| compound | system | theory | remark | wave number (harmonic) [1/cm] |
|---|---|---|---|---|
| H/Si(100)-(2×1) at 1 ML coverage (one H on each dimerized Si) | band of the twist of CH2 bonded to C and Si (mixed with the rock of CH3 bonded to C; the higher in wavenumber of 2 such; one mode per cell) at the reacting site after the step Si-H* + Si(nPr)Cl3 → Si-Si(nPr)Cl2* + HCl, in-plane cell area of 1.2 nm² | rev-vdW-DF2 | the product may have lower forms | 1190 |